First-principles data

[r²SCAN+U] tetragonal CaVO2 (space group I41/amd, #141): shear modulus = 91 GPa, Young's modulus = 227 GPa
[LDA] tetragonal Sr10Mg21Ge15 (space group I4/m, #87): shear modulus = 34 GPa, Young's modulus = 82 GPa
[HSE06] triclinic Ca6La5AuGa18O6S36 (space group P1, #1): energy of formation = -1.50 eV per atom
[r²SCAN+rVV10] monoclinic CsTlI4 (space group P21/c, #14), neutral V(Tl) defect, Tl-rich growth conditions: defect formation energy = 2.47 eV
[r2SCAN] tetragonal ThPd5Cd2 (space group P4/mmm, #123): shear modulus = 49 GPa, Young's modulus = 130 GPa
[r²SCAN+rVV10] monoclinic K3ScTe3 (space group C2/m, #12): bulk modulus = 16 GPa
[PBEsol] Sc3ZrTiN5 (space group I4mm), (112) surface: surface energy = 1.73 J/m²
[r²SCAN+rVV10] trigonal Sc2ZrN2 (space group P-3m1, #164): net moment = 0.00 μB per atom
[r2SCAN] Rb2CaHgF6 (space group R3): electron self-trapping energy = 1.49 eV, depth of the self-trapped electron's level = 3.57 eV, self-trapping energy of an electron on a metal or metalloid = 1.49 eV
[r2SCAN] monoclinic LaMo2SbO9 (space group C2/c, #15): shear modulus = 20 GPa, Young's modulus = 52 GPa
[a learned potential, on slabs that it relaxed and DFT didn't] monoclinic KSi2P3 (space group C2/c, #15): mean surface energy of the equilibrium shape, from slabs that a learned potential relaxed and DFT didn't = 0.58 J/m², share of the equilibrium shape on its main form of face, from slabs that a learned potential relaxed and DFT didn't = 46 %, flatness of the equilibrium shape, from slabs that a learned potential relaxed and DFT didn't = 1.74, elongation of the equilibrium shape, from slabs that a learned potential relaxed and DFT didn't = 1.08, sphericity of the equilibrium shape, from slabs that a learned potential relaxed and DFT didn't = 0.83
[r2SCAN] Ca3Au2Se2 (space group P-3m1): calculated band gap = 0.76 eV